DFT results

[r2SCAN+U] orthorhombic KNiVO4·H2O (Pmn21): per-atom electron population of the occupied O(2p) states = 5.0, occupied O 2p band centre relative to the VBM = -2.66 eV, per-atom electron population of the occupied H(1s) states = 0.4, occupied H 1s band centre relative to the VBM = -7.43 eV